Calculated properties

| crystal | system | method | remark | result |
|---|---|---|---|---|
| Ni substituting for Ru at the Σ3 (112)[1-10] symmetric tilt grain boundary in CsCl-type RuAl | 4.59 solute atoms per nm² | PBEsol + Landauer transport | the same calculation in r2SCAN missed its lab check on pure metals' clean boundaries; the solute hardly binds there; the solute's site lies off the boundary plane; the solute changed the boundary's structure; may not be converged | added area-specific resistance vs. the undoped boundary 0.531 fΩ m²; AR 1.15 fΩ m²; mean electron reflection probability 61.2 %; G/A (Landauer) 0.5307 ×10¹⁵ S/m² |
| gas-phase dissociative electron attachment e⁻ + Ru(acac)(CO)2 → Ru(CO)2⁻ + acac | acac: acetylacetonato | ωB97M-V//ωB97X-D3(BJ) | not checked against measurements | minimum energy thermochemically required for the reaction at 0 K 3.22 eV |
| phosphosilicate glass with one P to eight Si (modelled as Si32P4O74) | reaction P=O + H2O → P(OH)-OH of one molecule with one P=O bond, at one 1.46 Å bond picked as typical, with the attacked P bonded to 4 O, and the double bond's O to 1 P | r²SCAN+rVV10 | the glass is a bond-switching model | ZPE correction to the energy of the reactant complex (relative to the isolated molecule and pristine glass) 0.10 eV; zero-point energy correction to the transition-state energy relative to the free gas and the empty glass 0.00 eV; change in zero-point energy on reaction (from the free molecule and the empty glass) 0.14 eV |
| F2 adsorbed on bare cubic TaN(100), distorted | coverage 0.65 per nm², reacted: split into 2 × F (on Ta), 1 F-F bond opened | r²SCAN+rVV10 | the thin slab distorts; the surface is metastable, as it has a lower form | change in nonlocal dispersion energy on adsorption -0.12 eV |